defect chalcopyrite MnGa2S4, (121) facet
functional: DFT (r2SCAN)
E_surf: 0.59 J m-2

Cs2LiSbCl6 (space group Fm-3m, #225), (331) facet
functional: DFT (r2SCAN)
E_surf: 0.19 J m-2

L12 Ni3Al, (221) facet
functional: DFT (r2SCAN)
E_surf: 2.38 J m-2

Mn3Pt (space group P63/mmc), (10-13) surface
functional: DFT (r2SCAN)
E_surf: 1.79 J m-2

chalcopyrite MgGeAs2, (110) facet
functional: DFT (r2SCAN)
E_surf: 0.67 J m-2

Sr2CuIn3 (space group Cm, #8), (20-1) facet
functional: DFT (r2SCAN)
E_surf: 0.51 J m-2

Li4ScF7 (space group F-43m), (100) surface
functional: DFT (r2SCAN)
E_surf: 0.65 J m-2

ScCo2Si2 (space group I4/mmm), (104) surface, no spin
functional: DFT (r2SCAN)
E_surf: 2.09 J m-2

GaTi3N2 (space group P63/mmc), (10-12) surface
functional: DFT (r2SCAN)
E_surf: 1.97 J m-2

GaAs, (311) facet
functional: DFT (r2SCAN)
E_surf: 0.90 J m-2
expt.: GaAs (zinc-blende, F-43m): surface energy 0.86 J/m² ((110) face)

Na2MnSnS4 (space group I-4, #82), (123) facet
functional: DFT (r2SCAN)
remark: may be polar
E_surf: 0.53 J m-2

SmPt2Si2 (space group P4/nmm, #129), (103) facet
functional: DFT (r2SCAN)
E_surf: 1.42 J m-2

TiWP2 (space group Imm2, #44), (015) facet
functional: DFT (r2SCAN)
E_surf: 2.32 J m-2

MgNi2Si2 (space group I4/mmm, #139), (103) facet, nonmagnetic calculation
functional: DFT (r2SCAN)
E_surf: 1.26 J m-2

Mn3Si2Se6 (space group P-31c, #163), (10-10) facet
functional: DFT (r2SCAN)
E_surf: 0.41 J m-2

Rb2HgSnSe4 (space group I-42m, #121), (110) facet
functional: DFT (r2SCAN)
E_surf: 0.20 J m-2

Sb3AsTe3 (space group R-3m, #166), (0001) facet
functional: DFT (r2SCAN)
E_surf: 0.05 J m-2

B2 TiOs (space group Pm-3m, #221), (210) facet
functional: DFT (r2SCAN)
E_surf: 3.46 J m-2

MoZn7 (space group Fm-3m, #225), (110) facet
functional: DFT (r2SCAN)
E_surf: 1.36 J m-2

AgSbTe (space group Pnma, #62), (100) facet
functional: r²SCAN+rVV10
E_surf: 0.33 J m-2

BaS3 (space group P-42_1m, #113), (001) facet
functional: DFT (r2SCAN)
E_surf: 0.40 J m-2

CaCu2P2 (space group I4/mmm, #139), (114) facet
functional: DFT (r2SCAN)
E_surf: 0.60 J m-2

Y3Au (space group Pnma, #62), (010) facet
functional: DFT (r2SCAN)
E_surf: 1.08 J m-2

Cs2HgSnSe4 (space group I-42m), (110) surface
functional: DFT (r2SCAN)
remark: may be polar
E_surf: 0.64 J m-2